First-principles data

Q: What does G0W0@ωB97X-D3(BJ)//ωB97X-D3(BJ) give for gaseous SeH(vinyl) (name: hydrido(vinyl)selenium)?
A: The binding energy of occupied level 7 (counted from the highest, with levels of like energy grouped) is 19.1 eV.

Q: What does G0W0@ωB97X-D3(BJ)//ωB97X-D3(BJ) give for gaseous WCl5(OiPr) (name: pentachloro(isopropoxo)tungsten) (remark: not checked against measurements)?
A: The binding energy of occupied level 7 (counted from the highest, with levels of like energy grouped) is 13.9 eV, the binding energy of occupied level 8 (counted from the highest, with levels of like energy grouped) is 14.5 eV, the binding energy of occupied level 9 (counted from the highest, with levels of like energy grouped) is 14.6 eV, the binding energy of occupied level 10 (counted from the highest, with levels of like energy grouped) is 14.8 eV, the binding energy of occupied level 11 (counted from the highest, with levels of like energy grouped) is 14.8 eV and the binding energy of occupied level 12 (counted from the highest, with levels of like energy grouped) is 15.0 eV.